First-principles data

elementary step CH3C(CH3)CH3* + * → CH3C(CH2)CH3* + H* on Ru(0001); harmonic transition-state theory on optB88-vdW//rev-vdW-DF2 (remark: the same calculation in rev-vdW-DF2 missed its lab check on barriers; the saddle is mainly another motion than the bond's breaking); lg(k_fwd/s⁻¹) at 200 °C: 8.9; lg(k_fwd/s⁻¹) at 300 °C: 9.6; lg(k_fwd/s⁻¹) at 400 °C: 10.1; log10 of the reverse rate coefficient in s⁻¹ per surface site at 300 °C, for unit coverages of the reacting species: 3.5
the reaction Mo((CH3)3CN)2(C2H5)Cl* + H* → Mo((CH3)3CN)2Cl* + C2H6* on Mo(110); harmonic transition-state theory on optB88-vdW//rev-vdW-DF2 (remark: the same calculation in rev-vdW-DF2 missed its lab check on barriers; a bond is so stretched that an adsorbate may be little more than its pieces; the barrier may be far too high, as the path may not begin at the reactant's lowest pose); base-10 logarithm of the per-site forward rate constant in s⁻¹ at 200 °C and unit coverages: 0.3; base-10 logarithm of the per-site forward rate constant in s⁻¹ at 300 °C and unit coverages: 2.5; base-10 logarithm of the per-site forward rate constant in s⁻¹ at 400 °C and unit coverages: 4.0